Simulation summary

* 2H-CuAlO2 in P63/mmc, (10-10) surface, 7.4 Å film: PBEsol+U calculated smallest direct gap 2.543 eV
* ordered HfS$_{1.5}$Se$_{0.5}$ in Pm, no. 6: HISS+SOC calculated smallest direct gap 2.023 eV, hole eff. mass (directional harmonic avg.) 0.347 m0
* potassium tribromide in P$\bar{1}$, no. 2, (001) facet, 7.0 Å film: WC calculated smallest direct gap 2.080 eV
* LiBr, (11-20) film, about 8 Å thick, with I for the outermost Br: HSE06 calculated smallest direct gap 5.679 eV
* SnLi$_{2}$K$_{2}$Te$_{4}$ in Fmm2, no. 42: LDA calculated smallest direct gap 1.048 eV
* HgK$_{2}$Cs$_{2}$Sb$_{2}$ in R$\bar{3}$m, no. 166, (11$\bar{2}$0) facet, 6.1 Å film: HSE06 calculated smallest direct gap 1.151 eV
* beryllium diphosphide in P2$_{1}$/c, no. 14, (001) facet, 6.9 Å film: PBEsol calculated smallest direct gap 1.392 eV
* Bi$_{2}$SSe$_{2}$ in Pnma, no. 62, (100) facet, 11.5 Å film: HSEsol calculated smallest direct gap 1.676 eV
* Cs2NiH4 in I4/mmm, (100) surface, 15.2 Å film: LDA calculated smallest direct gap 1.128 eV
* Cd2SnSiAs4 in I-4: mBEEF calculated smallest direct gap 0.513 eV
* ordered Mg$_{0.5}$Cd$_{0.5}$S, slab model of the (010) surface, about 13 Å thick, with Zn for the outermost Mg: HSE06 calculated smallest direct gap 1.204 eV
* K2CdSbH in P21/m, (100) surface, 14.1 Å film: LAK calculated smallest direct gap 1.017 eV
* BiAsSe in Pnma, (110) surface, 5.2 Å film: mBEEF calculated smallest direct gap 1.265 eV
* SnCdNa$_{2}$S$_{4}$ in I$\bar{4}$, no. 82, (100) facet, 16.1 Å film: HSE06 calculated smallest direct gap 2.996 eV
* TlO$_{4}$Br in Pnma, no. 62, (001) facet, 3.8 Å film: HSE06 calculated smallest direct gap 5.290 eV
* Bi$_{2}$Sr$_{2}$O$_{2}$S$_{3}$ in C2/m, no. 12, (010) facet, 5.9 Å film: r²SCAN (remark: doubtful: the gap is so narrow that the bands may be crossed or inverted) calculated smallest direct gap 0.182 eV
* AsSeCl in C2/m, no. 12: rVV10 calculated smallest direct gap 1.387 eV
* ytterbium(II) bromide in Pbca, no. 61, (010) facet, 13.5 Å film: HISS calculated smallest direct gap 3.915 eV
* Al$_{2}$Ga$_{2}$NP$_{3}$ in R3m, no. 160, (11$\bar{2}$0) facet, 5.5 Å film: HSE06 calculated smallest direct gap 1.448 eV
* InBi$_{2}$S$_{4}$Cl in C2/m, no. 12, (010) facet, 7.8 Å film: HSE06 calculated smallest direct gap 3.318 eV
* K2NiF4-type dicalcium silicate, (100) facet, 5.3 Å film: r²SCAN calculated smallest direct gap 3.196 eV
* potassium lanthanum sulfide in R$\bar{3}$m, no. 166, (11$\bar{2}$0) facet, 6.4 Å film: r2SCAN+D3(BJ)-ATM calculated smallest direct gap 2.285 eV
* VY$_{2}$AsO$_{8}$ in I$\bar{4}$m2, no. 119, (100) facet, 7.1 Å film: rSCAN calculated smallest direct gap 3.954 eV
* WAlO4 in C2/m: HSE03 calculated smallest direct gap 2.141 eV
* ordered Sn$_{0.5}$Ge$_{0.25}$Si$_{0.25}$ in P2$_{1}$/m, no. 11, (010) facet, 8.6 Å film, hydrogen-capped: HSE06 calculated smallest direct gap 1.760 eV, E$_{surf}$ with the bulk solid and H$_{2}$ molecules as reference states 0.317 J/m²
* PtSnS$_{3}$Se in Cm, no. 8, two-dimensional (2D) nanosheet, 3 layers: HSE06+D3(BJ) calculated smallest direct gap 1.951 eV
* Zn$_{2}$MgSe$_{2}$Te in Imm2, no. 44, (100) facet, 6.2 Å film: HSE06 calculated smallest direct gap 3.038 eV
* PdPb$_{2}$Cl$_{6}$ in P2$_{1}$/c, no. 14, (001) facet, 16.1 Å film: HSE06 calculated smallest direct gap 2.990 eV
* TlAg$_{2}$NaSe$_{2}$ in P$\bar{3}$m1, no. 164, (11$\bar{2}$0) facet, 4.5 Å film: HSE06 calculated smallest direct gap 2.086 eV
* BiInS$_{2}$ in C2/m, no. 12, (010) facet, 9.3 Å film: HSE06 calculated smallest direct gap 0.264 eV
* barium orthogermanate in I4/mmm, no. 139, (001) facet, 12.9 Å film: HSE06 calculated smallest direct gap 3.374 eV
* CdPb$_{2}$S$_{3}$ in Imm2, no. 44, (100) facet, 10.6 Å film: HSE06 calculated smallest direct gap 0.925 eV